Calculated properties

We ran GGA-PBEsol on neutral antisite nickel on the platinum sublattice (Ni_Pt) in V6PtNi (Pm-3) (32-atom host supercell) and found that its DOS within ~0.4 eV of EF is 1.292 states/eV per atom.